Computed values

optB88-vdW//rev-vdW-DF2 gives cyclo[CH<sub>2</sub>CH<sub>2</sub>CH<sub>2</sub>CH<sub>2</sub>CH<sub>2</sub>CH<sub>2</sub>CH<sub>2</sub>CH<sub>2</sub>]* → cyclo[CH<sub>2</sub>CH<sub>2</sub>CH<sub>2</sub>CH<sub>2</sub>CH<sub>2</sub>CH<sub>2</sub>CH<sub>2</sub>CH]* + H* on θ-CuAl<sub>2</sub>(001) with Al termination (remark: not checked against measurements) a reaction energy (each species adsorbed separately) of 0.30 eV.

optB88-vdW//r2SCAN+rVV10 gives the reaction [CH3O3S]* + MoCl5 → Cl* + [CH3O3S]MoCl4 at a full inhibitor layer of methanesulfonic acid (bound by MeSO3H + OH* → CH3SO3* + H2O; 3.6 per nm²) on amorphous Al2O3 with 7.2 OH per nm² (1.11 nm² cell) (remark: not checked against measurements; from a constrained structure, not a true saddle; one patch of a glass that a learned potential made; the slab has a lower form; the true top may be higher) a transition-state energy (relative to the separated reactants) of 0.03 eV and an activation barrier (from the adsorbed state) of 1.19 eV.

HSE06 ΔSCF on r2SCAN+rVV10 geometries gives an O atom (bonded to H and P; accepting an H bond from O, donating an H bond to O; one of 2 alike) of intact adsorbed BuPO3H2 on dried amorphous SiO2, with strained, exposed Si and 1.4 free OH per nm² (coverage 0.69 per nm²) (remark: its lab check passed, but had no case like this; one small patch, and a learned potential made the glass; the surface is metastable, as it has a lower form; at best metastable, as a reacted form is lower) a core-level O 1s binding energy (from the vacuum level of the adsorbate-free surface, calibrated to one measured line) of 539.50 eV and a core-level O 1s binding-energy shift (relative to the substrate's own line) of 1.34 eV.

HSE06 gives B2 RuSc (Pm-3m) (r2SCAN-relaxed structure) a ballistic conductance per area (across the (001) plane) of 0.916 ×10¹⁵ S/m², a ballistic conductance per area (across the (110) plane) of 1.05 ×10¹⁵ S/m² and a ballistic conductance per area (across the (111) plane) of 1.10 ×10¹⁵ S/m².

r2SCAN+rVV10 gives the 6-cation-layer free-standing (100) slab of α-PbO<sub>2</sub>-structured GeO<sub>2</sub> (Pbcn) (indexed with a = 4.3 Å, b = 5.3 Å, c = 4.8 Å, no adsorbates) (remark: not checked against measurements) a mean bond length in cation layer 1 (counted from the surface, mean of both faces) of 1.837 Å, a mean bond length in cation layer 2 (counted from the surface, mean of both faces) of 1.885 Å and a mean bond length in cation layer 3 (counted from the surface, mean of both faces) of 1.891 Å.

rev-vdW-DF2 gives CH<sub>2</sub>CO on the (10-11) surface of ruthenium (remark: this method missed its lab check) an adsorption energy (negative if bound) of -2.58 eV and a formation energy (against CH4(g), H2O(g) and H2(g)) of 1.29 eV.

RPBE//rev-vdW-DF2 gives the bond scission of adsorbed N(CH<sub>3</sub>)<sub>3</sub> that gives CH<sub>3</sub>N(CH<sub>2</sub>)CH<sub>3</sub>* and H* on iridium (111) an activation barrier from the adsorbed reactant of 0.90 eV and an energy of the transition state relative to the gas-phase reactant of 0.74 eV.

r²SCAN predicts that an O atom (bonded to 2 In and 2 Zn; 3.68 Å from the defect) at an O vacancy holding one H (charge +1; as H on metal; the missing O was bonded to 2 In, 1 Ga and 1 Zn; nearest metals Zn at 2.1 Å, Ga at 2.2 Å, In at 2.6 Å, In at 2.7 Å and Ga at 3.3 Å) in low-density a-InGaZnO<sub>4</sub> model with ρ = 4.75 g·cm⁻³ (remark: such values missed their lab check; a learned potential made the glass) has a quadrupole coupling C_Q of ¹⁷O of 2.39 MHz and a field-gradient asymmetry η of 0.56.